DFT results

At the r2SCAN+U level, GdTiMoO₆ (#33) shows a lowest optical vibration at Γ of 62 cm⁻¹. According to r2SCAN+rVV10, BeGaAsTe (Pmn21) has a lowest optical vibration at Γ of 38 cm⁻¹, a highest vibration at Γ, with the longitudinal shift of 520 cm⁻¹ and a largest principal static permittivity of 11.6. At the B3LYP level, Li₂ZnAl₂(CN₂)₅ (#21) shows a lowest optical vibration at Γ of 30 cm⁻¹ and a highest vibration at Γ, with the longitudinal shift of 2313 cm⁻¹. According to r2SCAN+rVV10, α-Bi2O2(SeO3) (Aem2) has a lowest optical vibration at Γ of 18 cm⁻¹ and a highest vibration at Γ, with the longitudinal shift of 820 cm⁻¹. At the r2SCAN+U level, Na₂NiTiO₄ (#57) shows a lowest optical vibration at Γ of 77 cm⁻¹. At the DFT-r2SCAN level, BaSrV₂O₆ (#194) shows a lowest optical vibration at Γ of -39 cm⁻¹ and a highest vibration at Γ, without the longitudinal shift of 636 cm⁻¹. According to DFT-r2SCAN, Ag₃In₈Ga (#89) has a lowest optical vibration at Γ of 30 cm⁻¹ and a highest vibration at Γ, without the longitudinal shift of 171 cm⁻¹. According to r2SCAN+U, MnTiGeO₅ (#62) has a lowest optical vibration at Γ of 72 cm⁻¹. At the DFT-r2SCAN level, D023 MgAg3 (I4/mmm) shows a lowest optical vibration at Γ of 77 cm⁻¹ and a highest vibration at Γ, without the longitudinal shift of 219 cm⁻¹. At the DFT-r2SCAN level, Gd₂AlSbO₇ (#74) shows a lowest optical vibration at Γ of -46 cm⁻¹. At the r2SCAN+rVV10 level, Cs₂In₂O₃ (#198) shows a lowest optical vibration at Γ of 19 cm⁻¹ and a highest vibration at Γ, with the longitudinal shift of 678 cm⁻¹. At the DFT-r2SCAN level, alpha-Ta₂C (#164) shows a lowest optical vibration at Γ of 123 cm⁻¹ and a highest vibration at Γ, without the longitudinal shift of 653 cm⁻¹. At the r2SCAN+U level, FeAsO₄ (#65) shows a lowest optical vibration at Γ of 135 cm⁻¹. At the r2SCAN+rVV10 level, Na₃TaSeS₃ (#161) shows a lowest optical vibration at Γ of 61 cm⁻¹, a highest vibration at Γ, with the longitudinal shift of 446 cm⁻¹ and a mean frequency of the polar vibrations of 116 cm⁻¹. According to DFT-r2SCAN, TiTaVO₆ (#102) has a lowest optical vibration at Γ of 44 cm⁻¹. According to r2SCAN+rVV10, LiGe₃N₄ (#61) has a lowest optical vibration at Γ of 44 cm⁻¹ and a highest vibration at Γ, with the longitudinal shift of 962 cm⁻¹. According to r2SCAN+U, Ta₂V₄O₉ (#150) has a lowest optical vibration at Γ of 72 cm⁻¹. According to r2SCAN+rVV10, Hg₈Mo₃O₁₃ (#13) has a lowest optical vibration at Γ of 15 cm⁻¹ and a highest vibration at Γ, with the longitudinal shift of 935 cm⁻¹. At the DFT-r2SCAN level, TiNbVO₆ (#4) shows a lowest optical vibration at Γ of 46 cm⁻¹. According to DFT-r2SCAN, NiTaVO₆ (#12) has a lowest optical vibration at Γ of 68 cm⁻¹. At the r2SCAN+rVV10 level, InSi2P (Pmn21) shows a lowest optical vibration at Γ of 61 cm⁻¹, a highest vibration at Γ, with the longitudinal shift of 498 cm⁻¹ and a polar coupling factor 1/ε∞ − 1/ε0 of 0.0106. According to DFT-r2SCAN, GdB₃O₆ (#188) has a lowest optical vibration at Γ of -35 cm⁻¹.